Computed values

At the rev-vdW-DF2 level, an adlayer of PhEt on Mo(110) (1.12 nm² cell, PhEt: ethylbenzene) shows a φ (coverage 0.9 nm⁻²) of 4.02 eV, a mean net charge per adsorbate from Bader analysis, coverage 0.9 per nm² of -0.95 e, a φ (coverage 1.8 nm⁻²) of 3.66 eV, a mean net charge per adsorbate from Bader analysis, coverage 1.8 per nm² of -1.06 e, a φ (coverage 2.7 nm⁻²) of 3.27 eV and a mean net charge per adsorbate from Bader analysis, coverage 2.7 per nm² of -1.16 e. At the r2SCAN-D4/SMD//B3LYP-D4 level, oxidation by aqueous HO2⁻ of the Ge–Ge bond in germanium modeled as a GeHF2–GeH3 cluster (3 additional explicit water molecules, 1 M etchant, stepwise oxidation) (remark: this method missed its lab check; ωB97M-V's barriers for Ge and SiGe are far above those from measured etch rates) shows a Δ‡G at 25 °C (greatest increase from the reactants or any preceding local minimum, counting those off the path) of 60.2 kJ mol⁻¹ and a log10 of the reaction rate per bond in 1/s from the Eyring equation at 25 °C with 1 M etchant of 2.2. According to r²SCAN, Vac_Al in θ-alumina (lowest formation energy configuration for each q) (remark: the supercell may bias an open shell's anisotropy; not checked against measurements) has a lowest eigenvalue of the elastic dipole tensor in charge state -2, with the Fermi level at the VBM (positive for lattice expansion) of -18.7 eV, a P_2 (principal elastic dipole components ordered P_1 ≤ P_2 ≤ P_3, positive = expansive), q = -2, E_F = E_VBM of 2.1 eV and a highest principal component of the elastic dipole tensor, P_max (charge state -2, Fermi level at the valence band maximum, positive for expansion of the host) of 9.5 eV. At the HSE06 on r2SCAN+rVV10 geometries level, rock salt Ga0.75Sc0.25N with In on 16.7% of the cation sites (stress-free, one quasi-random Ga28Sc12In8N48 cell) (remark: the same calculation in r2SCAN+rVV10 missed its lab check) shows a relative energy (wurtzite phase = 0) of 491.9 meV per formula unit. According to binary-encounter-Bethe (BEB) theory on Hartree-Fock orbitals with an ωB97M-V threshold, gaseous CrCl3 (name: chromium trichloride) (remark: not checked against measurements; its ionization threshold is unsure; Hartree-Fock's electronic state may differ from DFT's) has an electron-impact ionization rate constant (Maxwellian EEDF, T_e = 2 eV) of 1.5e-16 m³/s, an electron-impact ionization rate constant (Maxwellian EEDF, T_e = 3 eV) of 1.6e-15 m³/s, an electron-impact ionization rate constant (Maxwellian EEDF, T_e = 5 eV) of 1.3e-14 m³/s and an electron-impact ionization rate constant (Maxwellian EEDF, T_e = 10 eV) of 7.6e-14 m³/s. At the LAK level, δ-tungsten carbide (r2SCAN lattice parameters and atomic positions) shows a specific Sharvin conductance, (0001) plane of 0.190 ×10¹⁵ S/m², a specific Sharvin conductance, (10-10) plane of 0.202 ×10¹⁵ S/m², a specific Sharvin conductance, (11-20) plane of 0.202 ×10¹⁵ S/m² and a specific Sharvin conductance, (10-11) plane of 0.210 ×10¹⁵ S/m². At the scalar-relativistic MP2 level, the isolated neutral In–Lu diatomic system (lowest electronic state found, head-on collision, vs. center-of-mass energy) (remark: not checked against measurements) shows an internuclear separation at closest approach for E = 1 eV of 2.205 Å, an internuclear separation at closest approach for E = 3 eV of 2.058 Å, an internuclear separation at closest approach for E = 10 eV of 1.803 Å, an internuclear separation at closest approach for E = 30 eV of 1.524 Å and an internuclear separation at closest approach for E = 100 eV of 1.221 Å. At the scalar-relativistic Hartree-Fock level, the isolated neutral Cd–Hf diatomic system (most stable electronic state found, E = 0 for the dissociated atoms) (remark: not checked against measurements) shows a two-body interaction energy at 0.9 Å separation of 409.1 eV and a two-body interaction energy at 1 Å separation of 254.6 eV.